Computed values

Formula & Case & Theory & Remark & Result \\
\hline
splitting of BHOC(CH3)(CHC(CH3)(O))* on Ir(211) into co-product adsorbates acetylacetonate (acac*) and BH* & acac: acetylacetonate & optB88-vdW//rev-vdW-DF2 & the same calculation in rev-vdW-DF2 missed its lab check & Ea from the adsorbed reactant 0.92 eV \\
the reaction SiClCH2CHCH2* → SiCH2CHCH2* + Cl* on Si-terminated CoSi2(111) & - & optB88-vdW//rev-vdW-DF2 & the same calculation in rev-vdW-DF2 missed its lab check; the saddle has no imaginary mode on a rigid slab & Ea from the adsorbed reactant 0.84 eV \\
decomposition of chemisorbed or physisorbed CH3C(C)NC to surface-bound CH2C(C)NC and H on Co/Si-terminated CoSi(100) & - & RPBE//rev-vdW-DF2 & - & Ea from the adsorbed reactant 0.95 eV \\
*CH2N → *CH2 + *N over Ru(0001) & - & rev-vdW-DF2 & this method missed its lab check & Ea from the adsorbed reactant 1.43 eV \\
the reaction cyclo[C(CH2CH3)(SiCl3)CHCHCHCH]* → cyclo[C(CH2CH3)(SiCl2)CHCHCHCH]* + Cl* on Ru/Si-terminated CsCl-type RuSi(110) & - & optB88-vdW//rev-vdW-DF2 & the same calculation in rev-vdW-DF2 missed its lab check & Ea from the adsorbed reactant 0.66 eV; ETS relative to the gas-phase reactant -0.26 eV \\
reaction CH2NH(a) → CH2N(a) + H(a) on Al-terminated γ-TiAl(110) & - & optB88-vdW//rev-vdW-DF2 & the same calculation in rev-vdW-DF2 missed its lab check & Ea from the adsorbed reactant 0.45 eV; ETS relative to the gas-phase reactant -1.15 eV \\
SiF3N(CH3)2* → N(CH3)2* + SiF3* on hex. MoSi2(10-11) (Si-term.) & - & optB88-vdW//rev-vdW-DF2 & the same calculation in rev-vdW-DF2 missed its lab check; the saddle is mainly another motion than the bond's breaking & Ea from the adsorbed reactant 0.61 eV; ETS relative to the gas-phase reactant -0.03 eV \\
*CH3CH(CH3)OH → *CH3CH(CH3)O + *H over Ni(111) & - & optB88-vdW//rev-vdW-DF2 & the same calculation in rev-vdW-DF2 missed its lab check & Ea from the adsorbed reactant 0.89 eV; ETS relative to the gas-phase reactant 0.09 eV \\
Ta–ligand bond breaking in Ta(N(CH3)2)3* to form Ta(N(CH3)2)2* and N(CH3)2* on the Al-terminated Al3Ta(110) slab & - & rev-vdW-DF2 & this method missed its lab check & Ea from the adsorbed reactant 1.01 eV \\
dissociation of adsorbed CCCCC to adsorbed CCCC and C on the Si termination of PtSi(011) (cell with b < a < c) & - & r2SCAN+rVV10//rev-vdW-DF2 & the same calculation in rev-vdW-DF2 missed its lab check; a much lower path may exist & Ea from the adsorbed reactant 2.34 eV \\
surface reaction Al(CH3CH(CH2)CH3)2Cl(ads) → Al(CH3CH(CH2)CH3)2(ads) + Cl(ads) on RhAl(110) with mixed Al/Rh termination & - & rev-vdW-DF2 & this method missed its lab check; an adsorbate has partly split & Ea from the adsorbed reactant 0.25 eV \\
the reaction CCC* → C2* + C* on Si-terminated tetragonal WSi2(112) & - & RPBE//rev-vdW-DF2 & the surface itself rearranges & Ea from the adsorbed reactant 1.98 eV \\
*MoOBr2 → *MoOBr + *Br over Mo(111) & - & r2SCAN+rVV10//rev-vdW-DF2 & the same calculation in rev-vdW-DF2 missed its lab check; the saddle has no imaginary mode on a rigid slab & Ea from the adsorbed reactant 0.16 eV \\
MoCl3* → MoCl2* + Cl* on the Mo/N-terminated β-Mo2N(001) surface & - & rev-vdW-DF2 & this method missed its lab check & Ea from the adsorbed reactant 0.00 eV \\
decomposition of chemisorbed or physisorbed AlH3Cl to surface-bound AlH2Cl and H on Al/Co-terminated CoAl(110) & - & rev-vdW-DF2 & this method missed its lab check; the barrier may be too low, as DFT didn't follow the whole path & Ea from the adsorbed reactant 0.03 eV \\
SiF2N(CH3)2_ad → SiFN(CH3)2_ad + F_ad on δ-Ni2Si (100) (Ni-terminated, axes b < a < c) & - & r2SCAN+rVV10//rev-vdW-DF2 & the same calculation in rev-vdW-DF2 missed its lab check & Ea from the adsorbed reactant 1.12 eV \\
Al(CH3)2Cl* → Al(CH3)Cl* + CH3* on CH3-precovered, Al-terminated θ-CuAl2(001) (6.8 CH3/nm²) & 1.46 nm² cell & RPBE//rev-vdW-DF2 & the surface itself rearranges; the layer rearranges into a higher form than its reference, and a lower one may exist; the reactant is unbound in this method, so this means little & Ea from the adsorbed reactant 2.56 eV \\
SiBrI2_ads → SiBrI_ads + I_ads on silicon-terminated TaSi2(10-12) & - & optB88-vdW//rev-vdW-DF2 & the same calculation in rev-vdW-DF2 missed its lab check & Ea from the adsorbed reactant 0.08 eV \\
dissociation of adsorbed Al(N(CH3)2)I2 into adsorbed Al(N(CH3)2)I and I on Al/Sc-terminated Al3Sc(111) & - & optB88-vdW//rev-vdW-DF2 & the same calculation in rev-vdW-DF2 missed its lab check & Ea from the adsorbed reactant 0.11 eV; ETS relative to the gas-phase reactant -2.33 eV \\
the reaction CH2CHCH* → CHCHCH* + H* on Rh(211) & - & rev-vdW-DF2 & this method missed its lab check & Ea from the adsorbed reactant 0.45 eV \\
elementary step C2H4* → CH2CH* + H* on the Si-terminated (011) surface of IrSi (axes b < a < c) & - & RPBE//rev-vdW-DF2 & - & Ea from the adsorbed reactant 0.77 eV; ETS relative to the gas-phase reactant 0.30 eV \\
surface reaction cyclo[C(CH3)(SiCl2)CHCHCHCH](ads) → cyclo[C(CH3)(SiCl)CHCHCHCH](ads) + Cl(ads) on ScSi(010) with Sc/Si termination (cell with c < a < b) & - & r2SCAN+rVV10//rev-vdW-DF2 & the same calculation in rev-vdW-DF2 missed its lab check & Ea from the adsorbed reactant 0.38 eV \\
reaction Rh(CH3C(O)CHC(CH2)O)(CO)2* → Rh(CO)2* + CH3C(O)CHC(CH2)O* on Si-terminated MnP-type RhSi(011) (axes b < a < c) & - & optB88-vdW//rev-vdW-DF2 & the same calculation in rev-vdW-DF2 missed its lab check; only an estimate, as no saddle converged & Ea from the adsorbed reactant 0.04 eV \\
the reaction SiHCl2* → SiCl2* + H* on W(110) & - & r2SCAN+rVV10//rev-vdW-DF2 & the same calculation in rev-vdW-DF2 missed its lab check; further bonds break past the saddle & Ea from the adsorbed reactant 0.12 eV \\